Calculated properties

- interstitial H near the interface of HfO2 on Ge(001), 1.4 Å into the amorphous HfO2 from interface 2, the lower (001) face of Ge against HfO2, bonded to 1 O at charge +1, bonded to 2 Hf at charge -1: HISS (remark: one site in one model; shallow levels aren't counted) stable charge across the gap of Ge 1 e
- regular Ge-Ge bond with added H and F near the interface of GeO2 on Ge(001), in the germanium, 1.1 Å away from interface 1: hybrid DFT (HSE06) (remark: one site in one model; shallow levels aren't counted) stable charge across the gap of Ge 0.00 e
- Al2O3/Ge(001) interface with a nearby oxygen vacancy, at 0.6 Å from interface 2 into a-Al2O3 (bottom Ge(001) face / a-Al2O3), site bonded to 1 Al plus 2 Ge: DFT (r2SCAN) (remark: one site in one model; shallow levels aren't counted) stable charge across the gap of Ge 0.00 e
- SiO2/Ge(001) interface with a nearby oxygen vacancy, interface 2, depth 1.7 Å into a-SiO2, 2 silicon neighbors: TASK (remark: one site in one model; shallow levels aren't counted) stable charge across the gap of Ge 0.00 e